| compound | system | theory | remark | thermochemical threshold energy at 0 K [eV] |
|---|---|---|---|---|
| gas-phase ion-pair formation e⁻ + GaMe2(SiH3) → GaMe2⁺ + SiH3⁻ + e⁻ | - | B2GP-PLYP-D3(BJ)//ωB97X-D3(BJ) | not checked against measurements | 7.57 |
| gas-phase dissociative ionization e⁻ + TaCl5(PMe3) → TaCl4(PMe3)⁺ + Cl + 2 e⁻ | - | PBE0-D3(BJ)//ωB97X-D3(BJ) | not checked against measurements | 10.09 |
| gas-phase ion-pair formation e⁻ + Si(CH2tBu)F3 → SiF3⁻ + CH2tBu⁺ (rearranged) + e⁻ | - | ωB97M-V//ωB97X-D3(BJ) | not checked against measurements | 8.14 |
| gas-phase dissociative ionization e⁻ + PEt2 → PEt + C2H5⁺ + 2 e⁻ | - | PBE0-D3(BJ)//ωB97X-D3(BJ) | not checked against measurements | 10.91 |
| the gas-phase dissociative electron attachment e⁻ + SiMe(OEt)3 → Si(OEt)3 + CH3⁻ | - | ωB97M-V//ωB97X-D3(BJ) | not checked against measurements | 4.19 |
| the gas-phase ion-pair formation e⁻ + InCl(OMe) → In(OMe)⁺ + Cl⁻ + e⁻ | - | r²SCAN-D4//ωB97X-D3(BJ) | not checked against measurements | 6.90 |
| gas-phase dissociative electron attachment e⁻ + TaCl(NMe2) → TaCl + NMe2⁻ | - | CCSD(T)//ωB97X-D3(BJ) | not checked against measurements; a ground state's spin is unsure | 3.78 |
| the gas-phase dissociative ionization e⁻ + IrCl(CO) → Ir(CO)⁺ + Cl + 2 e⁻ | - | r²SCAN-D4//ωB97X-D3(BJ) | not checked against measurements | 12.25 |
| gas-phase ion-pair formation e⁻ + GaEt → Ga⁺ + C2H5⁻ + e⁻ | - | CCSD(T)//ωB97X-D3(BJ) | not checked against measurements | 8.63 |
| dissociative ionization of gaseous CoFCl into CoCl + F⁺ + 2 e⁻ by electron impact | - | r²SCAN-D4//ωB97X-D3(BJ) | not checked against measurements | 22.59 |
| the gas-phase dissociative electron attachment e⁻ + In(hfac) → In + hfac⁻ | hfac: hexafluoroacetylacetonato | B2GP-PLYP-D3(BJ)//ωB97X-D3(BJ) | not checked against measurements | 0.33 |
| electron-impact ion-pair formation from gas-phase GeCl$_2$(OH)$_2$ yielding GeCl$_2$(OH)⁺ and OH⁻ | - | ωB97M-V//ωB97X-D3(BJ) | not checked against measurements | 10.74 |
| the gas-phase dissociative ionization e⁻ + Ni(OH) → Ni⁺ + OH + 2 e⁻ | - | CCSD(T)//ωB97X-D3(BJ) | not checked against measurements; spin-contaminated | 11.04 |
| gas-phase dissociative ionization e⁻ + SiMe2(OMe) → SiMe(OMe) + CH3⁺ + 2 e⁻ | - | r²SCAN-D4//ωB97X-D3(BJ) | not checked against measurements | 12.44 |
| reaction WCl$_3$Br(g) + e⁻ → WCl$_2$Br⁻(g) + Cl(g) | - | ωB97M-V//ωB97X-D3(BJ) | not checked against measurements | 1.87 |
| dissociative ionization of gaseous AlCl2(NiPr2) into AlCl(NiPr2) + Cl⁺ + 2 e⁻ by electron impact | - | ωB97M-V//ωB97X-D3(BJ) | not checked against measurements | 18.19 |
| gas-phase electron-impact dissociative ionization e + HCOOH → HOCO⁺ + H + 2e | parent molecule: formic acid | ωB97M-V//ωB97X-D3(BJ) | - | 12.20 |
| reaction ZnHCl(g) + e⁻ → ZnCl⁻(g) + H(g) | - | CCSD(T)//ωB97X-D3(BJ) | not checked against measurements | 1.28 |
| the gas-phase ion-pair formation e⁻ + Rh(iPr-amd)(CO)2 → Rh(CO)2⁻ + iPr-amd⁺ (rearranged) + e⁻ | iPr-amd: N,N'-diisopropylacetamidinato | r²SCAN-D4//ωB97X-D3(BJ) | not checked against measurements | 7.43 |
| reaction WH$_2$Cl$_4$(g) + e⁻ → WH$_2$Cl$_3$⁻(g) + Cl(g) | - | r²SCAN-D4//ωB97X-D3(BJ) | not checked against measurements | 0.76 |
| gas-phase electron-impact dissociative ionization e + CCl$_3$I → CCl$_2$I⁺ + Cl + 2e | - | CCSD(T)//ωB97X-D3(BJ) | - | 10.67 |
| the gas-phase dissociative ionization e⁻ + BFCl → BF⁺ + Cl + 2 e⁻ | - | PBE0-D3(BJ)//ωB97X-D3(BJ) | not checked against measurements | 14.00 |
| gas-phase dissociative electron attachment e⁻ + PhNHMe → C7H8N (SMILES C[N]c1ccccc1) + H⁻ | parent molecule: N-methylaniline | B2GP-PLYP-D3(BJ)//ωB97X-D3(BJ) | not checked against measurements; spin-contaminated | 3.35 |
| gas-phase ion-pair formation e⁻ + AlCl2(NEtMe) → AlCl(NEtMe)⁺ (rearranged) + Cl⁻ + e⁻ | - | B2GP-PLYP-D3(BJ)//ωB97X-D3(BJ) | not checked against measurements | 8.15 |
| the gas-phase dissociative electron attachment e⁻ + CoBr3 → CoBr2 + Br⁻ | - | ωB97M-V//ωB97X-D3(BJ) | not checked against measurements | -2.21 |
| gas-phase dissociative ionization e⁻ + BBr3(NCMe) → BBr3 + MeCN⁺ + 2 e⁻ | NCMe: acetonitrile | r²SCAN-D4//ωB97X-D3(BJ) | not checked against measurements | 12.17 |
| the gas-phase dissociative ionization e⁻ + Ru(CO)3(py) → Ru(CO)3⁺ + pyridine + 2 e⁻ | py: pyridine | r²SCAN-D4//ωB97X-D3(BJ) | not checked against measurements | 9.40 |
| gas-phase electron-impact dissociative ionization e + MoS$_2$ → MoS⁺ + S + 2e | - | CCSD(T)//ωB97X-D3(BJ) | not checked against measurements; some of this molecule's thresholds have a large triples correction; spin-contaminated | 11.98 |
| Zr–Cl bond cleavage on electron attachment to gas-phase ZrCl giving Cl⁻ and neutral Zr | - | CCSD(T)//ωB97X-D3(BJ) | not checked against measurements; a ground state's spin is unsure; an atom's spin-orbit lowering may be too small | 0.96 |
| gas-phase dissociative electron attachment e⁻ + ZrCpH3 → ZrCpH2⁻ + H | - | r²SCAN-D4//ωB97X-D3(BJ) | not checked against measurements | 2.25 |
| gas-phase dissociative electron attachment e⁻ + SnCl3(NMe2) → SnCl2(NMe2) + Cl⁻ | - | PBE0-D3(BJ)//ωB97X-D3(BJ) | not checked against measurements | -0.34 |
| the gas-phase dissociative ionization e⁻ + MoCl3(NEtMe) → MoCl2(NEtMe)⁺ (rearranged) + Cl + 2 e⁻ | - | r²SCAN-D4//ωB97X-D3(BJ) | not checked against measurements | 11.00 |